First-principles data

[r²SCAN+D3(BJ)] COSe [R3m] (remark: without LO-TO splitting): highest-frequency Γ mode without LO–TO splitting = 2018 cm^-1
[PET-OMat-S (machine-learned potential)] N4 Te1 Zn3 [I-42m] (remark: without LO-TO splitting): highest-frequency Γ mode without LO–TO splitting = 644 cm^-1
[HSE06] MoPt2-type WPt2 (remark: without LO-TO splitting): highest-frequency Γ mode without LO–TO splitting = 194 cm^-1
[r²SCAN] C3 Ga4 [R-3m], (0001) plane strained biaxially by -1.6% (remark: without LO-TO splitting): highest-frequency Γ mode without LO–TO splitting = 687 cm^-1
[PET-OMAD-S (machine-learned potential)] Al2 Ga1 Sb3 [Imm2] (remark: without LO-TO splitting): highest-frequency Γ mode without LO–TO splitting = 313 cm^-1
[SevenNet-0 (machine-learned potential)] Cu4 Y1 Zn2 [I4/mmm] (remark: without LO-TO splitting): highest-frequency Γ mode without LO–TO splitting = 248 cm^-1
[PBEsol] alpha′-Ag3In (remark: without LO-TO splitting): highest-frequency Γ mode without LO–TO splitting = 157 cm^-1
[r²SCAN+D3(BJ)] As1 Ca4 O1 Sb1 [I4mm] (remark: without LO-TO splitting): highest-frequency Γ mode without LO–TO splitting = 396 cm^-1
[PET-OMat-S+D3(BJ) (machine-learned potential)] chalcopyrite LiGaSe2 (remark: without LO-TO splitting): highest-frequency Γ mode without LO–TO splitting = 369 cm^-1
[r²SCAN] Al1 Ga2 In1 [P4/mmm] (remark: without LO-TO splitting): highest-frequency Γ mode without LO–TO splitting = 193 cm^-1
[PBEsol] W7Ru [C2/m] (remark: without LO-TO splitting): highest-frequency Γ mode without LO–TO splitting = 219 cm^-1
[PBEsol] Hg3 Mg2 Se3 Te2 [R3m], under biaxial strain of +3% in the (0001) plane, other dimensions fixed (remark: without LO-TO splitting): highest-frequency Γ mode without LO–TO splitting = 282 cm^-1